Computed values

According to r2SCAN+rVV10, polar orthorhombic (Pca21) ZrO2 with La on 6.25% of the cation sites and Nb on 6.25% of the cation sites (stress-free, one quasi-random Zr28La2Nb2O64 cell) has an effective coordination number (ECN) of La of 6.8, a mean bond length of lanthanum atoms of 2.375 angstrom, an effective coordination number (ECN) of Zr of 6.7, a mean bond length of zirconium atoms of 2.147 angstrom, an effective coordination number (ECN) of Nb of 6.3 and a mean bond length of niobium atoms of 2.039 angstrom. At the r2SCAN+rVV10 level, monoclinic ZrO2, space group P21/c, doped with lanthanum (6.25% of cation sites) and containing 1.56% compensating oxygen vacancies (+1% biaxial strain relative to the polar phase's (001) plane, lowest-energy orientation for this phase, one Zr30La2O63 SQS cell) shows an effective coordination number (ECN) of La of 6.2, a mean bond length of lanthanum atoms of 2.373 angstrom, an effective coordination number (ECN) of Zr of 6.6, a mean bond length of zirconium atoms of 2.150 angstrom, an effective coordination number (ECN) of O of 3.4 and a mean bond length of oxygen atoms of 2.155 angstrom. At the r2SCAN+rVV10 level, polar orthorhombic (Pca21) ZrO2 with La on 3.12% of the cation sites, Ga on 3.12% of the cation sites and compensating vacancies on 1.56% of the O sites (stress-free, one quasi-random Zr30LaGaO63 cell) shows an effective coordination number (ECN) of La of 6.4, a mean bond length of lanthanum atoms of 2.414 angstrom, an effective coordination number (ECN) of Zr of 6.7, a mean bond length of zirconium atoms of 2.143 angstrom, an effective coordination number (ECN) of Ga of 4.8 and a mean bond length of gallium atoms of 1.968 angstrom. According to r2SCAN+rVV10, the antipolar Pbca phase of HfO2 with 3.12% of the cations replaced by La, another 3.12% by Al and 1.56% of the O atoms removed for charge compensation (0 GPa, Hf30LaAlO63 quasirandom supercell, single configuration) has an effective coordination number (ECN) of La of 6.5, a mean bond length of lanthanum atoms of 2.423 angstrom, an effective coordination number (ECN) of Hf of 6.7, a mean bond length of hafnium atoms of 2.130 angstrom, an effective coordination number (ECN) of Al of 5.6 and a mean bond length of aluminum atoms of 1.963 angstrom. At the r2SCAN+rVV10 level, lanthanum and fluorine co-doped monoclinic ZrO2 (P21/c) with cation-site and anion-site dopant fractions of 3.12% and 1.56% respectively (0 GPa, Zr31LaO63F quasirandom supercell, single configuration) shows an effective coordination number (ECN) of La of 6.7, a mean bond length of lanthanum atoms of 2.348 angstrom, an effective coordination number (ECN) of Zr of 6.7, a mean bond length of zirconium atoms of 2.144 angstrom, an effective coordination number (ECN) of O of 3.4 and a mean bond length of oxygen atoms of 2.147 angstrom. At the r2SCAN+rVV10 level, La-doped antipolar orthorhombic Pbca Hf0.5Zr0.5O2 with 6.25% La on the cation sites and 1.56% charge-compensating O vacancies on the O sites (0% biaxial strain relative to the polar phase's (111) plane, lowest-energy orientation for this phase, one Hf15Zr15La2O63 SQS cell) shows an effective coordination number (ECN) of La of 6.5, a mean bond length of lanthanum atoms of 2.389 angstrom, an effective coordination number (ECN) of Hf of 6.8, a mean bond length of hafnium atoms of 2.134 angstrom, an effective coordination number (ECN) of Zr of 6.6 and a mean bond length of zirconium atoms of 2.146 angstrom. At the r2SCAN+rVV10 level, polar orthorhombic (Pca21) HfO2 with La on 6.25% of the cation sites, Gd on 6.25% of the cation sites and compensating vacancies on 3.12% of the O sites (stress-free, one quasi-random Hf28La2Gd2O62 cell) shows an effective coordination number (ECN) of La of 6.8, a mean bond length of lanthanum atoms of 2.408 angstrom, an effective coordination number (ECN) of Hf of 6.5, a mean bond length of hafnium atoms of 2.126 angstrom, an effective coordination number (ECN) of Gd of 7.0 and a mean bond length of gadolinium atoms of 2.321 angstrom. At the r2SCAN+rVV10 level, polar orthorhombic (Pca21) ZrO2 with La on 12.5% of the cation sites and Nb on 12.5% of the cation sites (0 GPa, Zr24La4Nb4O64 quasirandom supercell, single configuration) (remark: the polar phase is strongly distorted) shows an effective coordination number (ECN) of La of 7.2, a mean bond length of lanthanum atoms of 2.400 angstrom, an effective coordination number (ECN) of Zr of 6.3, a mean bond length of zirconium atoms of 2.140 angstrom, an effective coordination number (ECN) of Nb of 5.3 and a mean bond length of niobium atoms of 1.971 angstrom. According to r2SCAN+rVV10, La,Ge-codoped t-ZrO2 (P42/nmc) with 12.5% La and 6.25% Ge on the cation sublattice and 3.12% of O sites vacant for charge compensation (0 GPa, Zr26La4Ge2O62 quasirandom supercell, single configuration) (remark: the tetragonal cell is distorted, and is tetragonal only on average) has an effective coordination number (ECN) of La of 7.6, a mean bond length of lanthanum atoms of 2.435 angstrom, an effective coordination number (ECN) of Zr of 6.6, a mean bond length of zirconium atoms of 2.151 angstrom, an effective coordination number (ECN) of Ge of 4.0 and a mean bond length of germanium atoms of 1.786 angstrom. According to r2SCAN+rVV10, Pca21-phase Hf0.5Zr0.5O2 doped with 12.5% La and 6.25% Ge (cation-site basis) and containing 3.12% compensating O vacancies (O-site basis) (0 GPa, Hf13Zr13La4Ge2O62 quasirandom supercell, single configuration) has an effective coordination number (ECN) of La of 6.9, a mean bond length of lanthanum atoms of 2.416 angstrom, an effective coordination number (ECN) of Hf of 6.5, a mean bond length of hafnium atoms of 2.127 angstrom, an effective coordination number (ECN) of Zr of 6.2 and a mean bond length of zirconium atoms of 2.131 angstrom. At the r2SCAN+rVV10 level, tetragonal (P42/nmc) Hf0.5Zr0.5O2 with La on 12.5% of the cation sites and F on 6.25% of the anion sites (stress-free, one quasi-random Hf14Zr14La4O60F4 cell) (remark: the tetragonal cell is distorted, and is tetragonal only on average) shows an effective coordination number (ECN) of La of 7.8, a mean bond length of lanthanum atoms of 2.435 angstrom, an effective coordination number (ECN) of Hf of 6.3, a mean bond length of hafnium atoms of 2.125 angstrom, an effective coordination number (ECN) of Zr of 6.8 and a mean bond length of zirconium atoms of 2.153 angstrom. At the r2SCAN+rVV10 level, ZrO2 in the tetragonal P42/nmc structure with La replacing 6.25% of the cations and H replacing 3.12% of the anions (0 GPa, Zr30La2O62H2 quasirandom supercell, single configuration) shows an effective coordination number (ECN) of La of 7.8, a mean bond length of lanthanum atoms of 2.406 angstrom, an effective coordination number (ECN) of Zr of 6.6, a mean bond length of zirconium atoms of 2.150 angstrom, an effective coordination number (ECN) of O of 3.3 and a mean bond length of oxygen atoms of 2.161 angstrom. At the r2SCAN+rVV10 level, polar orthorhombic HfO2 doped with 6.25% La (cation-site basis) with both compensating (1.56%) and uncompensated (3.12%) vacancies on the O sites (0 GPa, Hf30La2O61 quasirandom supercell, single configuration) shows an effective coordination number (ECN) of La of 6.1, a mean bond length of lanthanum atoms of 2.411 angstrom, an effective coordination number (ECN) of Hf of 6.5, a mean bond length of hafnium atoms of 2.129 angstrom, an effective coordination number (ECN) of O of 3.3 and a mean bond length of oxygen atoms of 2.133 angstrom. According to r2SCAN+rVV10, nonpolar orthorhombic Pbcn HfO2 co-doped with 3.12 cat.% La and 3.12 cat.% Sc and charge-compensated by vacancies on 1.56% of the oxygen sites (0 GPa, Hf30LaScO63 quasirandom supercell, single configuration) has an effective coordination number (ECN) of La of 5.5, a mean bond length of lanthanum atoms of 2.374 angstrom, an effective coordination number (ECN) of Hf of 5.8, a mean bond length of hafnium atoms of 2.078 angstrom, an effective coordination number (ECN) of Sc of 5.8 and a mean bond length of scandium atoms of 2.123 angstrom. According to r2SCAN+rVV10, polar orthorhombic (Pca21) ZrO2 with La on 6.25% of the cation sites and Nb on 6.25% of the cation sites ((001) thin film under +2% biaxial strain, one quasirandom Zr28La2Nb2O64 supercell) has an effective coordination number (ECN) of La of 6.9, a mean bond length of lanthanum atoms of 2.399 angstrom, an effective coordination number (ECN) of Zr of 6.4, a mean bond length of zirconium atoms of 2.153 angstrom, an effective coordination number (ECN) of Nb of 5.6 and a mean bond length of niobium atoms of 2.019 angstrom. At the r2SCAN+rVV10 level, the nonpolar orthorhombic Pbcn polymorph of HfO2 at cation fractions of 6.25% La and 6.25% Nb (0 GPa, Hf28La2Nb2O64 quasirandom supercell, single configuration) shows an effective coordination number (ECN) of La of 6.3, a mean bond length of lanthanum atoms of 2.375 angstrom, an effective coordination number (ECN) of Hf of 5.8, a mean bond length of hafnium atoms of 2.083 angstrom, an effective coordination number (ECN) of Nb of 5.4 and a mean bond length of niobium atoms of 1.982 angstrom. According to r2SCAN+rVV10, La,Ge-codoped t-ZrO2 (P42/nmc) with 6.25% La and 3.12% Ge on the cation sublattice and 1.56% of O sites vacant for charge compensation (0 GPa, Zr29La2GeO63 quasirandom supercell, single configuration) has an effective coordination number (ECN) of La of 7.8, a mean bond length of lanthanum atoms of 2.430 angstrom, an effective coordination number (ECN) of Zr of 6.6, a mean bond length of zirconium atoms of 2.150 angstrom, an effective coordination number (ECN) of Ge of 4.0 and a mean bond length of germanium atoms of 1.784 angstrom. According to r2SCAN+rVV10, Pca21-phase HfO2 doped with 6.25% La and 6.25% Y (cation-site basis) and containing 3.12% compensating O vacancies (O-site basis) (0 GPa, Hf28La2Y2O62 quasirandom supercell, single configuration) has an effective coordination number (ECN) of La of 6.8, a mean bond length of lanthanum atoms of 2.406 angstrom, an effective coordination number (ECN) of Hf of 6.5, a mean bond length of hafnium atoms of 2.126 angstrom, an effective coordination number (ECN) of Y of 6.9 and a mean bond length of yttrium atoms of 2.289 angstrom. According to r2SCAN+rVV10, monoclinic (P21/c) HfO2 with La on 12.5% of the cation sites, Ce on 6.25% of the cation sites and compensating vacancies on 3.12% of the O sites (stress-free, one quasi-random Hf26La4Ce2O62 cell) has an effective coordination number (ECN) of La of 6.5, a mean bond length of lanthanum atoms of 2.397 angstrom, an effective coordination number (ECN) of Hf of 6.4, a mean bond length of hafnium atoms of 2.123 angstrom, an effective coordination number (ECN) of Ce of 6.6 and a mean bond length of cerium atoms of 2.274 angstrom. According to r2SCAN+rVV10, La,Ti-codoped t-ZrO2 (P42/nmc) with 6.25% La and 3.12% Ti on the cation sublattice and 1.56% of O sites vacant for charge compensation (0 GPa, Zr29La2TiO63 quasirandom supercell, single configuration) has an effective coordination number (ECN) of La of 7.8, a mean bond length of lanthanum atoms of 2.430 angstrom, an effective coordination number (ECN) of Zr of 6.6, a mean bond length of zirconium atoms of 2.152 angstrom, an effective coordination number (ECN) of Ti of 4.2 and a mean bond length of titanium atoms of 1.880 angstrom. At the r2SCAN+rVV10 level, lanthanum- and vanadium-doped TiO2 anatase (1 La and 1 V in place of titanium in 8 formula units) (most stable ordering identified (Cm), optimized at zero stress) (remark: not checked against measurements; functionals give different space groups) shows an ECN of La of 5.8, a greatest distance of any La atom from its ideal site of 0.10 angstrom, an avg. bond distance for V of 1.776 angstrom, a shortest V bond length of 1.659 angstrom, an ECN of V of 4.5 and a greatest distance of any V atom from its ideal site of 0.44 angstrom. At the r2SCAN+rVV10 level, orthorhombic antipolar HfO2 (space group No. 61, Pbca) containing lanthanum on 6.25% and molybdenum on 3.12% of its cation sites (0 GPa, Hf29La2MoO64 quasirandom supercell, single configuration) shows an effective coordination number (ECN) of La of 6.9, a mean bond length of lanthanum atoms of 2.375 angstrom, an effective coordination number (ECN) of Hf of 6.8, a mean bond length of hafnium atoms of 2.135 angstrom, an effective coordination number (ECN) of Mo of 6.3 and a mean bond length of molybdenum atoms of 1.972 angstrom. At the r2SCAN+rVV10 level, a perovskite superlattice with SrTiO3 and LaAlO3 layered parallel to the (001) plane (P4bm symmetry, alternating blocks of 3 and 1 cation planes, mechanically free) (remark: not checked against measurements) shows an ECN of La of 10.8, a greatest distance of any La atom from its ideal site of 0.16 angstrom, an avg. bond distance for Ti of 1.942 angstrom, a shortest Ti bond length of 1.871 angstrom, an ECN of Ti of 5.9 and a greatest distance of any Ti atom from its ideal site of 0.14 angstrom.